{"compound": "[V(SO₄)(H₂O)₅]⁺(aq)", "system": "octahedral, triplet, ligand bound by 1 sulfuryl O; ligand, in any protonation state: sulfate", "method": "B3LYP-D4/C-PCM with 12 explicit outer waters", "mean bond length from V to the ligand's sulfuryl O [Å]": 1.965, "mean bond length from V to water [Å]": 2.035, "number of hydrogen bonds donated to the outer waters": 8, "number of hydrogen bonds accepted from the outer waters": 5}